First-principles data

Task: estimate the r2SCAN+rVV10 result for PbHfF8 (P4/mmm).
Answer: formation energy -3.0 eV per atom

Q: What does PBEsol give for strained Si(111) (+0.5%) functionalized with ⅔ monolayer of H and ⅓ monolayer of Cl?
A: The grafting energy is -0.225 eV per site.

Q: What does r2SCAN+rVV10 give for AlAcN<sub>2</sub> (P4/nmm, #129)?
A: The volume is 14 Å³ per atom.

Task: estimate the PBE result for BePt(110) surface (Pm-3m, #221).
Answer: surface energy 1.6 J/m²